We ran SCAN+rVV10 on the Hg4 Se4 Te1 Zn1(100) surface (Imm2) (t_film = 8.6 Å) and found that its electron affinity is 4.73 eV.